At the r2SCAN+rVV10 level, 2-atom Zn cluster on the Ta(110) surface (lowest-energy non-flat-lying structure) shows a d_min(Zn-Zn) in the cluster of 2.47 angstrom, a minimum distance to surface Ta atoms of 2.68 angstrom, an overall charge state of the cluster from Bader charge analysis of -0.13 e, a cluster-projected net spin moment, Hirshfeld scheme of 0.0 μB and a cluster adhesion energy referenced to the unrelaxed gas-phase cluster in its supported shape (positive means bound) of 2.70 eV.